Simulation summary

According to r2SCAN meta-GGA, hexagonal NaS8TaW3 (space group P63/mmc) has a volume of 20.6 A^3/atom.
At the SCAN level, orthorhombic CMn2SiTh (space group Cmcm) shows a net spin moment of 0.00 μB/atom.
At the HSE06 hybrid DFT level, monoclinic LiMgNaSiTe4 (space group Pc) shows an enthalpy of formation of -0.74 eV per atom.
According to r2SCAN meta-GGA, orthorhombic Ge5Ru3Tm2 (space group Ibam) has a mass density of 9.69 g/cm3, an energy relative to the most stable decomposition products of -33 meV/atom and a density of states at the Fermi level of 0.14 per eV per atom.
According to r2SCAN meta-GGA, the tetragonal AuTi(001) surface (space group P4/nmm) (slab: large) has a r2SCAN-calculated oxygen adsorption energy ΔE_O of 1.19 eV.
According to DFT (PBEsol), hexagonal Ba3Br2In2Sn2 (space group P63/mmc) has a shear modulus of elasticity of 17 GPa and a Young's modulus E of 43 GPa.
At the r2SCAN meta-GGA level, tetragonal B2Co4GeW (space group I4/mcm) shows a bulk modulus B of 183 GPa.
According to r2SCAN with independent particles and HSE06's gap, at long wavelengths, GaTe (space group R3m) (gap: HSE06, wavelength: 589, thickness: 500) has a long-wavelength refractive index (IPA) of 2.89 and a static birefringence Δn (IPA) of 0.178.
According to r2SCAN+rVV10, the (211) surface of antiperovskite Ba3SnO (space group Pm-3m) has a specific surface energy of 0.72 J m⁻².
According to HSE06 hybrid DFT, Ge3SiO8 (space group P3221) has a calculated minimum direct band gap of 5.89 eV, a mass density of 3.76 g/cm3 and an energy relative to the most stable decomposition products of 17 meV/atom.
According to r2SCAN meta-GGA, Y3IrPd3 (space group R-3) has a mass density of 9.04 g/cm3, an energy relative to the most stable decomposition products of 7 meV/atom, an atomisation energy per atom of 5.46 eV per atom and a density of states at the Fermi level of 0.38 per eV per atom.
At the r2SCAN meta-GGA level, the (112) surface of CuAu-ordered InAlAs2 (space group P-4m2) shows a specific surface energy of 0.69 J m⁻².